Calculated properties

At the DFT-PBEsol level, KNi<sub>2</sub>Se<sub>2</sub> (101) [I4/mmm, No. 139] (d<sub>slab</sub> = 7.4 Å) shows a density of states within about 0.2 eV of the Fermi energy of 0.983 states/eV per atom.